DFT results

crystal	case	method	remark	isotropic ¹³⁷Ba hyperfine coupling a [MHz]	anisotropic ¹³⁷Ba hyperfine parameter b (A∥ = a + 2b) [MHz]
monoclinic hafnium dioxide	Ba at the Hf position neighboring S at the O position, charge -1, spin 1/2, on the O site with 3 Hf at a mean 2.08 Å, about C1 symmetry, nucleus: Ba with 6 O at 2.36 to 2.61 Å and 1 S at 2.97 Å, part of the defect, 2.97 Å from the atom with the most spin	PBEsol on HSE06 geometries	this charge is never the stable one; the isotropic part lacks core polarization	41.6	19.8